First-principles data

compound; system; functional; remark; BE(W 4f7/2) relative to the Fermi edge with single-line experimental calibration [eV]; XPS chemical shift of W 4f7/2 from the substrate component [eV]
bare W(110); "surface W atom (bonded to 10 W, and to O of the adsorbate; 0.1 Å above the adsorbate-free surface's top heavy atom; one of 2 alike) beside intact adsorbed tricarbonyl(2,3-dimethylbutadiene)ruthenium, coverage 0.88 per nm²"; PBEsol ΔSCF on r2SCAN+rVV10 geometries; "its lab check passed, but had no case like this; at best metastable, as a reacted form is lower"; 31.37; -0.03